Computed values

Calculations on V2IrO7 (#15) with r²SCAN+rVV10 yield an E_form of -2.0 eV/atom.
With r²SCAN+rVV10, we obtain for AuTaWTe5 (P63mc) an E_form of -0.1 eV/atom.
With r2SCAN, we obtain for GaCaSb2 (#26) an E_form of -0.6 eV/atom.
Calculations on Ni2V (#63) with r2SCAN yield an E_form of -0.2 eV/atom.